Calculated properties

Within SevenNet-0+D3(BJ) (machine-learned potential), ZnGa2SiAs4 in I-42m is found to have a B$_{0}$ of 64 GPa.
A neutral Ge vacancy defect (Vac$_{Ge}$) (site 5 of 5) in ordered Sn$_{0.25}$Ge$_{0.625}$Si$_{0.125}$ in Pm, No. 6 (32-atom supercell, elemental reference states) was studied in DFT-PBEsol, where its energy of formation equals 1.89 eV.
An ultrathin sheet of ordered MoSe$_{0.5}$Te$_{1.5}$ in Pm, No. 6 (number of layers: 2) was studied in r2SCAN+D3(BJ), where its mean nearest-neighbour (NN) spacing equals 2.642 Å, its thickness between the outermost atoms equals 10.90 Å and its average layer spacing d$_{avg}$ equals 7.013 Å.
A neutral In vacancy defect (Vac$_{In}$) in Mg$_{9}$In$_{2}$Sn in P4/mmm, No. 123 (simulation box of 24 atoms) was studied in hybrid DFT (HSE06), where its density of states within about 0.4 eV of the Fermi energy equals 0.341 states/eV per atom.
Within DFT (LDA), the (010) surface of V3Se4 in C2/m (8.3 Å film) (remark: not the ground state; doubtful) is found to have a magnetic moment per atom of 0.58 Bohr magnetons per atom.
Cu2AlGaO4 in P2/m was studied in hybrid DFT (HSE06), where its volume equals 10.5 Å³ per atom.
Within DFT (r2SCAN), the (100) surface of YTaAl in P4/nmm (10.1 Å film) is found to have a vacuum work function of 3.53 eV.
Within PET-OMat-S (machine-learned potential), Pb substituting for Zr in Hf3Zr2CN4 in C2/m (1 in 6) is found to have an energy of substitution of 6.99 eV.
Within hybrid DFT (HSE06), a neutral Sc antisite on the Ni site (Sc$_{Ni}$) in ScNi$_{2}$Au in P4/mmm, No. 123 (32-atom supercell, elemental reference states) (remark: doubtful: it includes the strain energy of another functional's geometry) is found to have an energy of formation of 1.37 eV.
Within DFT-PBEsol, a (110) thin film of MnPtCuAl (roughly 11 Å in thickness, outermost Al sites occupied by Ga) is found to have a magnetic moment per atom of 0.97 Bohr magnetons per atom.
Within HSEsol, Heusler HoAu$_{2}$In is found to have a magnetic moment per atom of 0.84 Bohr magnetons per atom.
RuCo2Ni2Al5 in Amm2 was studied in vdW-DF2, where its magnetic moment per atom equals 0.03 Bohr magnetons per atom.